DFT results

r²SCAN+rVV10 predicts that Al(110) + 6.7 S/nm² (adsorbed on the bare surface) (periodic surface cell, 0.90 nm² in area) (remark: a rebuilt layer, which a real surface needn't reach) has a mean net atomic charge (Bader) of added S with 3 Al neighbors of -1.63 e and a ⟨d(S–Al)⟩ for added S bonded to 3 Al of 2.343 angstrom.

harmonic transition-state theory on r²SCAN+rVV10//rev-vdW-DF2 gives the Mo(110) surface reaction step MoF₅(s) + BH₂(s) → MoF₄(s) + BH₂F(s), with (s) denoting an adsorbed surface species (remark: the same calculation in rev-vdW-DF2 missed its lab check on barriers; the saddle is only one stage's, and another may be higher; DFT didn't follow the whole path) a log10 of the forward rate constant in s⁻¹ at 200 °C, per site at unit coverages of 3.7, a log10 of the forward rate constant in s⁻¹ at 300 °C, per site at unit coverages of 5.3, a log10 of the forward rate constant in s⁻¹ at 400 °C, per site at unit coverages of 6.4 and a log₁₀(k_−1/s⁻¹), reverse step, per site with θ = 1 for each reacting adsorbate, T = 300 °C of 4.2.

r²SCAN+rVV10 predicts that the etch step (*Ge)2SiCl2 + HCl(g) → (*Ge)SiCl3 + *GeH (HCl breaking the Si-Ge back bond; once the site has reacted with 1 HCl) on Si0.5Ge0.5(100)-(2×1), with one Cl on each dimer atom (at the Si that starts bonded to Cl at 2.05, Cl at 2.07, Ge at 2.40 and Ge at 2.41 Å, whose 2.41 Å bond breaks, 1.22 nm² cell) (remark: includes the strain of a crowded layer; one random arrangement of the alloy; other bonds change too) has a dipole change Δμ per cell along the outward surface normal (adsorbed-product state minus starting surface) of 0.10 e Å.

transition-state theory on optB88-vdW//r²SCAN+rVV10 predicts that the reaction Hf(NMe2)4 → C8H23HfN4* + H* (by C-H scission; Hf(NMe2)4 = tetrakis(dimethylamido)hafnium) at a full inhibitor layer of benzenethiol (bound by PhSH → C6H5* + S* + ½ H2; 2.0 per nm²), less one molecule per cell, on bare W(110) surface (surface cell area 1.48 nm², p = 10 Pa) (remark: not checked against measurements; assumes that the H is carried off; with estimated vibrations) has a log10 of the site-normalized net reaction rate in s⁻¹ at 150 °C, with competing channels neglected of 3.8, a log10 of the site-normalized net reaction rate in s⁻¹ at 250 °C, with competing channels neglected of 2.0 and a log10 of the site-normalized net reaction rate in s⁻¹ at 350 °C, with competing channels neglected of 0.6.